Calculated properties

Task: estimate the CCSD(T)//ωB97X-D3(BJ) result for the gas-phase dissociative electron attachment e⁻ + Si(NMe2)(OMe) → Si(OMe)⁻ + NMe2 (remark: not checked against measurements).
Answer: reaction threshold energy from thermochemistry at 0 K 3.55 eV

Q: What does optB88-vdW//rev-vdW-DF2 give for the CH3C(C)(CH2)NH2 adsorbate on Co(0001) (remark: the same calculation in rev-vdW-DF2 missed its lab check)?
A: The formation energy taking CH4(g), NH3(g) and H2(g) as reference states is 3.63 eV.

Task: estimate the rev-vdW-DF2 result for an overlayer of Al(CH3) on Al-terminated RuAl(100) (1.07 nm² cell) (remark: lies above a mixture of thinner and denser layers in rev-vdW-DF2).
Answer: work function at a coverage of 1.9 per nm² 3.79 eV, work function at a coverage of 2.8 per nm² 3.71 eV, work function at a coverage of 3.7 per nm² 3.67 eV, mean Bader charge per adsorbate at 3.7 per nm² -0.20 e, work function at a coverage of 5.6 per nm² 4.11 eV and mean Bader charge per adsorbate at 5.6 per nm² -0.09 e

Task: estimate the r2SCAN result for an interstitial C solute at the [001] Σ5 (210) symmetric tilt grain boundary in C1 NiSi2 (one solute atom per 1.30 nm²) (remark: not checked against measurements).
Answer: lowest segregation energy relative to an interstitial site in bulk NiSi2 (negative = favored) -2.89 eV

Q: What does RPBE//rev-vdW-DF2 give for the loss of one H atom from adsorbed CH2NCHC(CH2)O to the Cu(111) surface, leaving CH2C(O)CHNCH* and H*?
A: The barrier height from the adsorbed reactant to the transition state is 1.32 eV.

Q: What does ωB97M-V//ωB97X-D3(BJ) give for the gas-phase reaction Ga(OH)⁺ → Ga + OH⁺ (remark: not checked against measurements)?
A: The energy change on dissociation at 0 K is 7.99 eV.

Q: What does r2SCAN+rVV10 give for the reaction PH3(g) → PH2* + H* (dissociative adsorption; PH2 goes to the Si atom and H to the As atom) at the two atoms of one dimer (bare Si and bare As) on clean Si(001)-2×1 (2.36 nm² cell)?
A: The interatomic distance of the newly created P-Si bond in the reaction product is 2.26 Å and the interatomic distance of the newly created H-As bond in the reaction product is 1.51 Å.

Task: estimate the rev-vdW-DF2 result for the band of the umbrella of SiH3 bonded to Si (2 modes per cell) at the reacting site after the step Si2H6(g) → SiH3* + SiH3* (at the two atoms of one dimer (bare Si and bare Si)) on otherwise H-covered Si0.5Ge0.5(001)-2×1 (2.5 nm² cell) (remark: the product may have lower forms).
Answer: harmonic band position averaged over modes with intensities as weights 829 cm^-1

Q: What does r2SCAN+rVV10 give for the etch step (*N)2(*NH)Si(OCH3) + HF(g) + H2O(g) → (*N)2(*NH)SiF + CH3OH(g) + H2O(g) (HF replacing OCH3, with H2O as the proton's relay) on (0001)-oriented β-Si3N4 covered by NH2 and NH species at respective areal densities of 6.0 and 6.0 per nm² (1.50 nm² cell) (remark: not checked against measurements)?
A: The E(slab with both reactants co-adsorbed) − E(slab) − ΣE(isolated molecules) is -1.35 eV, the E_rxn (non-interacting products minus non-interacting reactants) is -0.49 eV, the reaction energy from separated reactants to adsorbed products is -1.48 eV and the total desorption energy of the two gaseous products is 0.99 eV.

Q: What does binary-encounter-Bethe (BEB) theory on Hartree-Fock orbitals with an ωB97M-V threshold give for gaseous GeH2(tBu) (name: (tert-butyl)dihydridogermanium) (remark: not checked against measurements)?
A: The Maxwellian electron-impact ionization rate coefficient at T_e = 2 eV is 5.7e-16 m³/s, the Maxwellian electron-impact ionization rate coefficient at T_e = 3 eV is 3.7e-15 m³/s, the Maxwellian electron-impact ionization rate coefficient at T_e = 5 eV is 2.2e-14 m³/s and the Maxwellian electron-impact ionization rate coefficient at T_e = 10 eV is 1.1e-13 m³/s.

Task: estimate the ωB97M-V//ωB97X-D3(BJ) result for gaseous CBr3 (name: tribromomethyl radical).
Answer: adiabatic IE 7.78 eV

Task: estimate the rev-vdW-DF2 result for the band of the antisymmetric deformation of GeH3 bonded to Ge (mixed with the antisymmetric deformation of GeH3 bonded to Si; 3 modes per cell) at the reacting site after the step Ge2H6(g) → GeH3* + GeH3* (at neighbouring atoms of two dimers in one row (bare Si and bare Ge)) on otherwise H-covered Si(001)-2×1 (2.4 nm² cell) (remark: the product may have lower forms).
Answer: harmonic band position averaged over modes with intensities as weights 841 cm^-1

Task: estimate the PBE0-D3(BJ)//ωB97X-D3(BJ) result for the separation of gas-phase W(NO) into neutral W and NO fragments (remark: not checked against measurements; a ground state's spin is unsure).
Answer: bond dissociation energy at 0 K 3.07 eV

Q: What does PBEsol give for the polar orthorhombic Pca21 phase of ZrO2 in which strontium replaces 6.25% of the cations, filling consecutive cation planes normal to c one at a time, and 3.12% of the oxygen atoms are removed for charge balance (stress-free, Zr30Sr2O62 cell, uniform polarization reversal with the polar and spacer layers swapping roles) (remark: the same calculation in r2SCAN+rVV10 missed its lab check; real films switch at far lower fields)?
A: The intrinsic coercive field from the maximum slope of the switching path, forward is 5.9 MV/cm and the homogeneous-switching coercive field from the path's steepest slope, backward is 5.4 MV/cm.

Q: What does r2SCAN on r2SCAN+rVV10 geometries give for a surface Mo atom (bonded to 10 Mo, and to O of the adsorbate; 0.1 Å above the adsorbate-free surface's top heavy atom; one of 2 alike) beside intact adsorbed tricarbonyl(1,3-cyclohexadiene)ruthenium on adsorbate-free Mo (110) facet (coverage 0.89 per nm²)?
A: The ground-state Bader charge of Mo is 0.20 e and the Bader charge on core-ionised Mo, counting the hole's positive charge is -0.22 e.

Task: estimate the RPBE result for a substitutional Si atom in cubic Ni (space group Fm-3m) (remark: this method missed its lab check).
Answer: relaxation volume ΔV_rel -0.8 Å3, biaxial strain coefficient of the formation energy, (111) plane, tensile strain positive 13 meV/% and strain derivative of the defect formation energy under uniaxial tension along [100] 3 meV/%

Q: What does HSE06 ΔSCF on r2SCAN geometries give for an In atom (with a share of the trapped electrons; neighbours O at 2.17, 2.24, 2.39 and 2.42 Å; nearest metal In at 3.04 Å; 3.83 Å from the defect) at interstitial H (charge -1; as a hydroxyl; nearest metals Ga at 2.4 Å, In at 2.6 Å, In at 2.7 Å, In at 2.8 Å and In at 3.2 Å) in amorphous In-Ga-Zn oxide (In:Ga:Zn = 4:1:1) (remark: not checked against measurements; a learned potential made the glass; metals trap two of the electrons, and in HSE06 such forms are almost never as stable as charge +1; includes a lasting rearrangement of the glass; without the cell's charged background, about 0.2 eV higher per unit of positive charge)?
A: The In 3d BE shift vs. mean In BE of the defect-free film is -0.26 eV.

Task: estimate the r2SCAN+rVV10 result for one Ga atom on free-standing monolayer 1H-MoS2 with a 21.8° tilt boundary of pentagons and heptagons, with S-S bonds (remark: not checked against measurements; assumes that the spin changes freely).
Answer: ΔE‡ for passage through the sheet, relative to the landing site 1.21 eV

Q: What does TASK on r2SCAN geometries give for the P42/mnm phase of SnO2 containing 1.1×10²¹ hydrogen atoms per cm³ in place of 2.08% of its oxygen atoms (periodic array of neutral dopants, at the undoped r2SCAN lattice, no spin-orbit coupling) (remark: not checked against measurements)?
A: The change in VBM energy due to doping, with the host atom cores as reference is -0.052 eV, the valence-band-edge spectral weight after doping is 95 %, the hydrogen character of the valence band edge is 0.0 %, the ΔE_C on doping (host-core aligned) is 0.170 eV, the retained spectral weight at the conduction band minimum (CBM) is 95 % and the H character at the bottom of the conduction band is 1.8 %.

Task: estimate the transition-state theory on HSE06-D3(BJ)//r2SCAN+rVV10 result for the reaction SiH2Cl2(g) → SiHCl2* + H* (dissociative adsorption) at two neighbouring top atoms (bare C and bare C) on otherwise hydrogen-covered 4H-SiC(000-1) (0.98 nm² cell) (remark: r2SCAN+rVV10 missed its lab check on barriers; a spin crossing wasn't calculated).
Answer: decadic logarithm of the rate per available site in 1/s, from the gas phase over the barrier, at 1 Torr and 1100 °C 4.2, decadic logarithm of the rate per available site in 1/s, from the gas phase over the barrier, at 1 Torr and 1350 °C 4.1 and decadic logarithm of the rate per available site in 1/s, from the gas phase over the barrier, at 1 Torr and 1600 °C 4.1

Q: What does PBE0-D3(BJ)//ωB97X-D3(BJ) give for the OCFCO + F⁻ channel of DEA to gaseous (COF)2 (parent molecule: oxalyl fluoride) (remark: not checked against measurements)?
A: The reaction threshold energy from thermochemistry at 0 K is 1.64 eV.

Q: What does r2SCAN+rVV10 give for an O atom (in CO; bonded to C, and to 2 W of the surface) of the adsorbed product of the step W(CO)6 → W(CO)5* + CO* on adsorbate-free W (110) facet (coverage 0.88 per nm²) (remark: the product may have lower forms)?
A: The r(O-C) is 1.27 Å, the distance from O to the nearest surface W atom is 2.33 Å, the d_max(O–W_surf) is 2.36 Å and the vertical distance above the highest heavy atom of the adsorbate-free surface is 2.0 Å.

Q: What does B2GP-PLYP-D3(BJ)//ωB97X-D3(BJ) give for the gas-phase dissociative electron attachment e⁻ + TaF5(PMe3) → TaF5⁻ + PMe3 (remark: not checked against measurements)?
A: The reaction threshold energy from thermochemistry at 0 K is 0.29 eV.

Task: estimate the LAK on r2SCAN geometries result for an O atom (bonded to 1 In, 1 Ga and 1 Zn; 3.16 Å from the defect) at an O vacancy (charge +2; the missing O was bonded to 1 In, 2 Ga and 1 Zn; nearest metals Ga at 2.1 Å, Ga at 2.2 Å, In at 2.5 Å, Zn at 2.8 Å and Ga at 3.7 Å) in a-InGaZnO4 at a low density of 5.53 g/cm³ (remark: such values missed their lab check; a learned potential made the glass).
Answer: nuclear quadrupole coupling constant C_Q of ¹⁷O 5.03 MHz

Q: What does RPBE on rescaled r2SCAN geometries give for a freestanding (111) thin film (t = 1.07 nm) of cubic intermetallic NiAl (space group Pm-3m) (13 atomic layers, both faces Al-terminated, with 7.1 N atoms/nm² adsorbed in an ordered layer on the top face, 300 K, current along [1-21]) (remark: not checked against measurements)?
A: The ballistic conductance per unit width for a Fermi level shift of -0.2 eV is 9.17 G₀/nm, the ballistic conductance per unit width for a Fermi level shift of -0.1 eV is 9.91 G₀/nm, the ballistic conductance per unit width for a Fermi level shift of +0.1 eV is 8.31 G₀/nm and the ballistic conductance per unit width for a Fermi level shift of +0.2 eV is 7.65 G₀/nm.

Q: What does LAK on r2SCAN geometries give for a Zn atom (neighbours O at 1.89, 2.01, 2.02, 2.07 and 2.41 Å; nearest metal Zn at 2.72 Å; 4.25 Å from the defect) at an O vacancy (charge +1; the missing O was bonded to 2 Ga and 1 Zn; nearest metals Ga at 1.6 Å, Zn at 2.6 Å, Ga at 2.7 Å, Ga at 2.9 Å and Ga at 3.1 Å) in amorphous indium gallium zinc oxide with an atomic ratio of In:Ga:Zn = 1:2:1 (remark: a learned potential made the glass; this form is never the stable one in HSE06)?
A: The s-projected atomic spin population (PAW sphere) is 0.002 electrons, the atomic p spin population (PAW sphere) is 0.001 electrons and the net spin of d character in the atom's projector augmented-wave sphere is 0.001 electrons.

Task: estimate the r2SCAN result for an excess La atom in non-crystalline Al2SiO5 (Fermi level at mid-gap) (remark: not checked against measurements; a learned potential made the glass).
Answer: charge state with the lowest formation energy 3 e

Q: What does LDA give for the rutile modification of TiO2 ((101) film strained 50% of the way to the lattice of SnO2, space group P1, the ideal rutile cell's axes, single domain at 0 K and fixed strain) (remark: the same calculation in r2SCAN+rVV10 missed its lab check; its symmetry isn't settled; undoped rutile TiO2 comes out much too soft)?
A: The relative permittivity normal to the film between −1 and +1 MV/cm is 330, the induced out-of-plane polarisation at a field of 1 MV/cm, in the stiffer sense is 29.17 μC/cm² and the out-of-plane W_st at 1 MV/cm (stiffer field polarity) is 9.24 J/cm³.

Q: What does r2SCAN+SOC + Boltzmann transport with a constant relaxation time give for hexagonal lithium platinum boride (LiPt3B) (space group P-62m) (r2SCAN structure) (remark: the same calculation in r2SCAN missed its lab check on Hall coefficients for a constant mean free path; so anisotropic that a polycrystal's value can lie far from the mean)?
A: The 295 K ordinary Hall coeff. (low field, B along a, − for electrons, + for holes) is 1.52 ×10⁻¹⁰ m³/C, the low-field ordinary R_H (295 K, H ∥ c) is -3.59 ×10⁻¹⁰ m³/C and the direction-averaged initial slope dρ_H/dB of the ordinary Hall resistivity at 295 K (negative if electron-like) is -0.182 ×10⁻¹⁰ m³/C.

Task: estimate the a collision-limit estimate on PBE0-D3(BJ) result for the gas-phase reaction GeCl(OiPr)3 → GeCl(OiPr)2 + OiPr (remark: not checked against measurements).
Answer: upper-limit estimate of log10(k_∞ / s⁻¹) at T = 200 °C -18.6, upper-limit estimate of log10(k_∞ / s⁻¹) at T = 300 °C -11.7 and upper-limit estimate of log10(k_∞ / s⁻¹) at T = 400 °C -6.8

Task: estimate the B2GP-PLYP-D3(BJ)//ωB97X-D3(BJ) result for the gas-phase dissociative electron attachment e⁻ + ZnMe(CH2tBu) → ZnMe⁻ + CH2tBu (remark: not checked against measurements).
Answer: reaction threshold energy from thermochemistry at 0 K 2.21 eV

Q: What does r2SCAN give for a Zn atom (bonded to 3 O and 1 H; to 4 O without the defect; 1.79 Å from the defect) at an O vacancy holding one H (charge +1; as H on metal; the missing O was bonded to 1 Ga and 2 Zn; nearest metals Ga at 1.9 Å, Zn at 2.0 Å, Zn at 2.6 Å, Zn at 2.8 Å and Zn at 2.9 Å) in amorphous gallium-zinc oxide (1:5 Ga:Zn) (remark: not checked against measurements; a learned potential made the glass; includes a lasting rearrangement of the glass; without the cell's charged background, about 0.2 eV higher per unit of positive charge; with the core hole its sign may differ)?
A: The initial-state Zn 1s core-level binding energy shift relative to the Zn average in the defect-free film is 0.39 eV and the Zn 1s binding energy shift without final-state effects, relative to the same atom in the absence of the defect is 0.93 eV.